α-cristobalite SiO2(101) surface with 4.9 single silanol groups per nm², band of the Zr-O stretch of O bonded to Hf and Zr (mixed with the Hf-O stretch of O bonded to Hf and Zr; one mode per cell) at the reacting site after the step Hf-O-H* + ZrCl4 → Hf-O-ZrCl3* + HCl (earlier: HfCl4 binds at O-H and loses Cl as HCl, then H2O replaces the grafted group's Cl with OH, releasing HCl (three times)), in-plane cell area of 1.6 nm² / r2SCAN+rVV10 (remark: the product may have lower forms; less sure, as it couples to atoms that were held) / proportion of the band due to the named motion: 36 %